Q: What does WC give for Ba2IrO4 (I4/mmm) (+1.2% shear strain between [100] and [001])?
A: The near-Fermi-level density of states (DOS, window half-width ≈ 0.2 eV) is 0.537 states/eV per atom.

Q: What does PBEsol give for LiLaPtSn (F4̄3m, #216)?
A: The softest optical mode frequency at q = 0 (negative if unstable) is 87.02 1/cm and the Δn (ne − no) is 0.000.

Task: estimate the MACE-MPA-0 (machine-learned potential) result for La3P2Se (Immm) (on the lattice of La3P2S) (remark: without LO-TO splitting).
Answer: maximum zone-center phonon frequency (no LO-TO splitting) 248 1/cm

Q: What does PBEsol give for ordered Ga₀.₅Al₀.₅N (P3m1, #156) (in the InAlN₂ lattice)?
A: The directional harmonic mean hole mass ⟨1/mh*⟩⁻¹ is 0.462 m₀.

Q: What does PBEsol give for Cs2NaInBr4 (P2/m)?
A: The E_f is -1.51 eV atom⁻¹.

Task: estimate the PBEsol result for Nb₂Mo₄IrGa (Pm, #6) (remark: doubtful).
Answer: resistivity ρ at 300 K 168.6 μΩ·cm

Task: estimate the HSE06 result for Ti₅NbC₃ (P31m, #157).
Answer: softest optical mode frequency at q = 0 (negative if unstable) 186.9 1/cm

Q: What does HISS+SOC give for chalcopyrite CuBSe₂ (I4̄2d, #122) (remark: without LO-TO splitting)?
A: The maximum zone-center phonon frequency (no LO-TO splitting) is 634 1/cm.

Q: What does MS1 give for InRhTe₂ (R3̄m, #166)?
A: The volume is 29.6 Å³/atom.

Q: What does r2SCAN give for TiMoC₂ (R3m, #160)?
A: The E_f is -0.64 eV atom⁻¹.

Task: estimate the PBEsol result for PtPdNi₂Si₂ (P4mm, #99) (-1.6% [001] uniaxial strain).
Answer: near-Fermi-level density of states (DOS, window half-width ≈ 0.2 eV) 0.147 states/eV per atom, ħω_p (directional average) 3.639 eV, in-plane Drude plasma frequency 3.774 eV, free-carrier plasma energy in the c direction 3.353 eV, mean ρ0 × λ over crystal directions 26.68 10⁻¹⁶ Ω m² and ρ0λ within the basal plane 24.70 10⁻¹⁶ Ω m²

Q: What does SCAN give for delta-WN (P-6m2) (+1.5% shear strain between [0001] and [1-100])?
A: The near-Fermi-level density of states (DOS, window half-width ≈ 0.2 eV) is 0.480 states/eV per atom, the ⟨vF⟩ is 7.506 10⁵ m/s, the E(ε) − E(0) is 0.991 meV per atom and the shear stress is 2.036 GPa.

Q: What does rigid-ion Morse (force field) give for Zn₅NiO₆ (C2/m, #12) (sheared by +4.5% between the [100] and [010] axes)?
A: The E(ε) − E(0) is 6.663 meV per atom and the shear stress is 5.226 GPa.

Task: estimate the HISS result for Co₂CrTe₄ (P4̄2m, #111) (remark: not the ground state).
Answer: theoretical E_gap 0.00 eV

Task: estimate the HSE12 result for GaAl₅As₆ (C222, #21).
Answer: theoretical lowest direct bandgap 2.333 eV

Task: estimate the optB88-vdW result for Sr₂CN₂ClBr (Cm, #8).
Answer: softest optical mode frequency at q = 0 (negative if unstable) 80.34 1/cm